First-principles data

At the HSE06@PBE level, a 2D form of BiSbSeTe₂ (two monolayers stacked with a 180° twist, tellurium above tellurium) (remark: doubtful) shows an ionisation energy of 5.52 eV. At the r²SCAN+D3(BJ) level, a 2D form of GaSe (2L, θ = 180°, Se atop Ga) shows an ionisation energy of 5.76 eV. According to r²SCAN+D3(BJ), a sheet of CdBr2 (two layers, parallel, Br over Cd) has an ionisation energy of 7.58 eV. At the HSE06 level, a 2D form of BiScSe₂Te (remark: doubtful) shows an ionisation energy of 5.16 eV. At the vdW-DF-cx level, a sheet of WSSe (two layers, turned 180°, S over a hollow) (remark: doubtful) shows an ionisation energy of 4.55 eV. According to r²SCAN+D3(BJ), a sheet of Al2SeS has an ionisation energy of 6.22 eV. According to BLYP+D3, a 2D form of GaInS₂ (two monolayers stacked with a 180° twist, sulfur above sulfur) (remark: doubtful) has an ionisation energy of 6.06 eV. According to PBEsol+D3, a sheet of GeSSe (remark: doubtful) has an ionisation energy of 5.73 eV. According to optB88-vdW, a 2D form of GaS (2L, θ = 180°, S atop Ga) has an ionisation energy of 5.97 eV. At the PBE+D3(BJ) level, a 2D form of CdI₂ (two monolayers in the same orientation, iodine above iodine) shows an ionisation energy of 6.25 eV. At the PBE+D3(BJ) level, a 2D form of InS (two monolayers stacked with a 180° twist, sulfur above sulfur) shows an ionisation energy of 6.18 eV. At the PBEsol level, a 2D form of ScGe₂SbS₅ (remark: doubtful) shows an ionisation energy of 6.39 eV. At the LDA level, a 2D form of Bi₂Se₂Te (parallel-stacked bilayer, Se on top of Te) shows an ionisation energy of 5.73 eV. According to HSE06, a 2D form of GeSb₂Te₄ (bilayer, 180° twist, Te above subsurface Te) (remark: doubtful: the step to a band edge, which was taken from another method's bands, may not hold here) has an ionisation energy of 4.19 eV. At the HSE06 level, a sheet of Bi2SeTe2 shows an ionisation energy of 5.78 eV. At the HSE06 level, a sheet of SnS2 (two layers, turned 180°, S over Sn) shows an ionisation energy of 7.32 eV. At the HSE06 level, a 2D form of Bi₂Te₃ (bilayer, parallel stacking, Te above subsurface Te) shows an ionisation energy of 5.20 eV. According to PBE0@PBE, a 2D form of HfSSe (two monolayers stacked with a 180° twist, sulfur above sulfur) has an ionisation energy of 6.53 eV. According to HSEsol, a 2D form of PtSe₂ (two monolayers stacked with a 180° twist, selenium above selenium) has an ionisation energy of 5.92 eV. At the PBE+D2 level, a 2D form of In₂SeS (parallel-stacked bilayer, Se on top of S) (remark: doubtful) shows an ionisation energy of 6.17 eV. According to PBE+D3(BJ), a 2D form of InTe (parallel-stacked bilayer with Te in the hollow position) (remark: doubtful) has an ionisation energy of 4.99 eV. At the r²SCAN+D3(BJ) level, a 2D form of GaInSeTe (2L, θ = 180°, Se atop In) (remark: doubtful) shows an ionisation energy of 5.05 eV. At the PBE+D3(BJ) level, a 2D form of Bi₂MnTe₄ shows an ionisation energy of 4.67 eV. At the HSE06@PBE level, a 2D form of MoTe₂ (2L, θ = 180°, Te atop Mo) shows an ionisation energy of 4.90 eV. At the HSE06@PBE level, a sheet of SnSe2 shows an ionisation energy of 6.40 eV. At the PBE+D3(BJ) level, a sheet of BiSbSe2Te shows an ionisation energy of 5.56 eV. At the LDA level, a sheet of CdCl2 (two layers, parallel, Cl over Cl) shows an ionisation energy of 8.13 eV. According to HSE06@PBE, a 2D form of InSe (two monolayers stacked with a 180° twist, selenium above selenium) has an ionisation energy of 6.12 eV. At the rev-vdW-DF2 level, a 2D form of WS₂ (parallel-stacked bilayer with S in the hollow position) (remark: doubtful) shows an ionisation energy of 5.50 eV. According to r2SCAN, a 2D form of Zn₂PBr (two monolayers in the same orientation, bromine above bromine) (remark: doubtful) has an ionisation energy of 4.46 eV. According to rev-vdW-DF2, a 2D form of GeC (bilayer, one layer rotated by 180°, C at the hollow site) has an ionisation energy of 5.14 eV. At the PBE+D3(BJ) level, a sheet of GaTe (two layers, turned 180°, Te over a hollow) shows an ionisation energy of 4.80 eV.